crystal  symmetry  method  E_form [eV atom⁻¹]
NiRh2PtAl4 intermetallic  R-3m, No. 166  DFT (r2SCAN)  -0.96
Ti5MoPt4  P4/mmm  DFT (r2SCAN)  -0.79
Co3Ir intermetallic  I4/mmm, No. 139  DFT (r2SCAN)  0.02
cesium gold protactinium sulfide (CsAuPaS3)  Cmcm, No. 63  r2SCAN+rVV10  -1.43
yttrium silver telluride (Y2AgTe)  Cmcm, No. 63  r2SCAN+rVV10  -0.93
potassium cerium bromide (KCeBr3)  C2/m, No. 12  r2SCAN+U  -2.00
CaRuAs2  P4/nmm  DFT (r2SCAN)  -0.77
Ce3EuO4Br4  P4mm, No. 99  r2SCAN+rVV10  -3.16